## Sc4FeCo3, thin film exposing the (100) face, approximately 9 Å thick, {110} in cubic notation
GGA-PBEsol results
work function: 4.00 eV

## ordered Sr2.5Ca0.5Zn2 (P4/mmm), (110) slab, 10.9 Å thin film
r²SCAN results
mean distance to the nearest neighbour: 3.266 Å
distance between the film's outermost nuclei: 8.611 Å
shortest distance between two atoms: 3.137 Å

## red lead (Pb3O4) (Pbam)
GGA-PBEsol results
hole mass (harmonic mean over directions): 0.414 m_e
median energy of the optical transitions: 5.030 eV

## Ge2N2O (Cm)
HSE results
theoretical widest gap near the Fermi level: 4.434 eV
theoretical gap between filled and empty levels: 4.434 eV

## Ba2ZrMnO6 (Fm-3m)
TASK results
remark: not the ground state; doubtful
hole mass (harmonic mean over directions): 1.263 m_e

## TiMn2O6 (P-31m)
PET-OMat-S (machine-learned potential) results
remark: not the ground state
volume: 9.9 Å³ per atom

## Pt2AgTe3 (P-3m1), neutral native tellurium interstitial, 36-atom host supercell, chemical potentials taken from the elemental phases
r2SCAN-L results
remark: doubtful: it includes the strain energy of another functional's geometry
defect formation energy: 0.96 eV

## PdNb2S2Se4 (C2/m), 2D form, 1 monolayer
r2SCAN-L results
density of states within about 0.2 eV of the Fermi level: 0.165 states/eV per atom

## Fe5Co3B8 (Cm), Mn substituting for Fe (site 2 of 4), 1 in 10
GGA-PBEsol results
density of states within about 0.4 eV of the Fermi level: 0.729 states/eV per atom
spin polarisation near the Fermi level: -53.76 %
net spin moment of the cell: 11.31 μB
largest spin moment on one atom: 1.600 μB

## ordered ScIn2Te2.5S1.5 (Pm)
GAM results
density of states within about 0.4 eV of the Fermi level: 0.339 states/eV per atom

## Sr2Rh4BiSb3 (C222)
GGA-PBEsol results
lattice constant a: 6.423 Å
lattice constant b: 6.443 Å
lattice constant c: 10.67 Å

## NbW3S5Te3 (P3m1), nitrogen at the sulfur position (site 3 of 5), site fraction 1/15
HSE06+D3(BJ) results
remark: doubtful: the cell isn't fully relaxed
substitution energy: 2.33 eV

## Ba2RuO2Se2 (C2/m), (010) surface, 8.0 Å film
SevenNet-0 (machine-learned potential) results
surface energy: 0.36 J/m²

## BaZnGa (P6_3/mmc), (11-20) slab, 10.9 Å thin film
r²SCAN results
density of states within about 0.2 eV of the Fermi level: 0.873 states/eV per atom

## La2Zr3Zn2 (R3m), (11-20) slab, 10.2 Å thin film
r2SCAN+SOC results
work function: 3.17 eV

## Ti2WB2 (P4/mbm), (100) slab, 9.0 Å thin film
GGA-PBEsol results
density of states within about 0.2 eV of the Fermi level: 0.631 states/eV per atom